Calculated properties

Task: estimate the r²SCAN result for NiPdGa in Pnma.
Answer: nearest neighbours (Ni–Ga) 2.39 Å and nearest neighbours (Pd–Ga) 2.55 Å

Task: estimate the r²SCAN+rVV10 result for Rb2Pu2TiSe6 in C2/m, no. 12.
Answer: site moments (Pu) 4.77 μB and site moments (Ti) 0.20 μB